Calculated properties

chalcopyrite CuTlTe$_2$, -1.5% (001) biaxial strain by r2SCAN → strain normal to the (001) plane 1.821 %
ZnHfN$_2$ (I$\bar{4}$2d), +1.6% (001) biaxial strain by r2SCAN → strain normal to the (001) plane -1.978 %
ZnPbP$_2$ (I$\bar{4}$2d), +3% (001) biaxial strain by r2SCAN → strain normal to the (001) plane -2.946 %
In3BN2P2 (P-4m2), -0.75% biaxial strain in the (001) plane by r2SCAN → strain normal to the (001) plane 0.721 %
AlPS$_4$ (I$\bar{4}$), +0.5% (001) biaxial strain by r2SCAN → strain normal to the (001) plane -0.523 %
LaCo$_2$B$_2$ (I4/mmm), -1% (001) biaxial strain by r2SCAN → strain normal to the (001) plane 0.860 %
Bi$_2$O$_2$Te (I4/mmm), -1.6% (001) biaxial strain by r2SCAN → strain normal to the (001) plane 1.425 %
MgAlIn2 (I-4m2), +3% biaxial strain in the (001) plane by r2SCAN → strain normal to the (001) plane -3.974 %
LaAgSi (I41md), +1.2% biaxial strain in the (001) plane by r2SCAN → strain normal to the (001) plane -1.040 %
Ba$_2$MnZn$_2$As$_2$O$_2$ (I4/mmm), +0.5% (001) biaxial strain by r2SCAN → strain normal to the (001) plane -0.498 %
ZnSnP2 (P-4m2), -1% biaxial strain in the (001) plane by r2SCAN → strain normal to the (001) plane 0.961 %
ScRuCo$_2$C (P4/mmm), -1% (001) biaxial strain by r2SCAN → strain normal to the (001) plane 0.444 %
Nb$_5$In (P4/mmm), +1.2% (001) biaxial strain by r2SCAN → strain normal to the (001) plane -1.153 %
Sc$_2$Zr$_2$FeRuCo$_2$ (I4mm), -1.2% (001) biaxial strain by r2SCAN → strain normal to the (001) plane 0.707 %
ScInN$_2$ (I4$_1$/amd), -0.75% (001) biaxial strain by r2SCAN → strain normal to the (001) plane 0.657 %
SiGe$_3$O$_8$ (P$\bar{4}$), -1.2% (001) biaxial strain by HSE06 → strain normal to the (001) plane 0.806 %
In$_2$AlN$_3$ (I$\bar{4}$m2), +1.5% (001) biaxial strain by r2SCAN → strain normal to the (001) plane -1.927 %
T′-La$_2$CuO$_4$ (I4/mmm), -2% (001) biaxial strain by r2SCAN → strain normal to the (001) plane 1.369 %
Ru2Ge3 (P-4c2), +3% biaxial strain in the (001) plane by r2SCAN → strain normal to the (001) plane -2.479 %
BeMgCd2Te4 (P-42m), -1.6% biaxial strain in the (001) plane by r2SCAN → strain normal to the (001) plane 1.968 %
BaZnO$_2$ (Cmcm), -1.5% (001) biaxial strain by HSE06 → strain normal to the (001) plane 1.042 %
Mg$_5$ZnO$_6$ (P4/mmm), +1% (001) biaxial strain by r2SCAN → strain normal to the (001) plane -0.682 %
LaPtIn$_3$ (I4mm), +2% (001) biaxial strain by r2SCAN → strain normal to the (001) plane -2.741 %
Ga$_6$P$_2$As$_3$Sb (P$\bar{4}$m2), +2% (001) biaxial strain by HSE06 → strain normal to the (001) plane -1.725 %